Computed values

Calculations on the (010) surface of Pb3Cd2Se5 (C2/m) (12.0 Å film) with r2SCAN yield an IP of 4.8 eV.